Simulation summary

## CuAs2O4 (P42/mbc)
revPBE+D3 results
elastic constant C33: 141 GPa
elastic constant C44: 2.9 GPa
elastic constant C66: 26.9 GPa